DFT results

Formula  Space group  Case  Method  Remark  ΔEf [eV]
Mg₂Zn₃O₅  R3m, no. 160  neutral vacant Zn site (VZn) (site 2 of 3), 30-atom supercell, elemental reference states  DFT-PBE  -  5.35
SnBiSbTe₄  R3m, no. 160  neutral vacant Sb site (VSb), 28-atom supercell, elemental reference states  vdW-DF-C09  doubtful: it includes the strain energy of another functional's geometry  1.57
TiMoS₂Se₂  P3m1, no. 156  neutral S-on-Se antisite (SSe) (next to 3 Ti), 24-atom supercell, elemental reference states  DFT (LDA)  doubtful: it includes the strain energy of another functional's geometry  -0.47
In7As6Sb  I-4m2  neutral In vacancy (site 4 of 4), 28-atom cell, from the pure elements  SevenNet-l3i5 (machine-learned potential)  -  1.48
SnC  P6₃mc, no. 186  neutral vacant C site (VC) (site 1 of 2), Sn-rich case, periodic cell with 32 atoms  PET-OMat-S (machine-learned potential)  -  1.81
Si8CGe7  P1  neutral Si-on-Ge antisite (site 2 of 4), 32-atom cell, from the pure elements  DFT-r2SCAN  -  0.00
Sc₃AlN₄  Pm3̄m, no. 221  neutral Li at an interstitial site (Liᵢ), 32-atom supercell, elemental reference states  PET-OMAD-S (machine-learned potential)  -  2.26
Fe2Co3Cu3  P4mm  neutral Fe vacancy (next to 4 Co and 8 Cu), 32-atom cell, from the pure elements  DFT-r2SCAN  doubtful: it includes the strain energy of another functional's geometry  1.22
cubic perovskite BaSnO₃  -  neutral O interstitial (Oᵢ), 40-atom supercell, elemental reference states  DFT-PBE  -  1.93
MoB4  Immm  neutral B interstitial, 25-atom cell, Mo-rich  PET-MAD-S 1.6 (machine-learned potential)  -  1.69
Zr₂CN  P4/nmm, no. 129  neutral C-on-N antisite (CN), 32-atom supercell, elemental reference states  DFT-PBEsol  -  1.98
Li₂IrIn  F4̄3m, no. 216  neutral In-on-Li antisite (InLi) (next to 4 Ir and 4 Li), 32-atom supercell, elemental reference states  DFT-PBE  doubtful: it includes the strain energy of another functional's geometry  -0.03
HfZr3CN3  R3m  neutral Hf vacancy, 32-atom cell, from the pure elements  MACE-MPA-0 (machine-learned potential)  -  3.50
MgZnO₂  P3m1, no. 156  neutral vacant O site (VO) (next to 1 Mg and 3 Zn), 36-atom supercell, elemental reference states  PBE+rVV10L  doubtful: it includes the strain energy of another functional's geometry  4.11
Cs₃ScV₂O₈  P3̄m1, no. 164  neutral vacant O site (Va_O) (2-fold site), 28-atom supercell, elemental reference states  vdW-DF-cx  doubtful: it includes the strain energy of another functional's geometry  5.26
YScNb₂O₈  P2, no. 3  neutral Nb interstitial (Nbᵢ), 24-atom supercell, elemental reference states  MACE-MPA-0+D3(BJ) (machine-learned potential)  -  2.83
InGa2Al3P6  P31m  neutral P vacancy (next to 3 Al and 1 Ga), 36-atom cell, from the pure elements  DFT-PBE  -  4.13
CdZnSe₂  Pmc2₁, no. 26  neutral vacant Cd site (VCd), 32-atom supercell, elemental reference states  RPBE  doubtful  3.24
GaSc₅N₆  P6̄m2, no. 187  neutral vacant Sc site (VSc) (site 3 of 3), 36-atom supercell, elemental reference states  DFT-r2SCAN  -  10.51
InAlP₂  P4̄m2, no. 115  neutral vacant In site (VIn), in-plane strain: -1% biaxial, plane: (001), cell size: 32 atoms, μi = μi(pure element)  DFT-PBEsol  -  4.00
Sn₃SiC₄  P4̄3m, no. 215  neutral Si-on-Sn antisite (SiSn), 32-atom supercell, elemental reference states  DFT-PBEsol  -  -1.54
antiperovskite Ti₃TlN  -  neutral vacant N site (VN), 35-atom supercell, elemental reference states  DFT-PBE  -  3.73
Si₃As₄  P4̄3m, no. 215  neutral As-on-Si antisite (AsSi), Si-rich case, periodic cell with 28 atoms  DFT (LDA)  -  0.71
In₂Ga₂AlAs₅  R3m, no. 160  neutral Al-on-As antisite (AlAs) (next to 1 Al and 3 In), 40-atom supercell, elemental reference states  r²SCAN+D3(BJ)-ATM  doubtful: it includes the strain energy of another functional's geometry  2.59